First-principles data

Al3In5As8 [Cm] by HSE06 => calculated electronic band gap 1.12 eV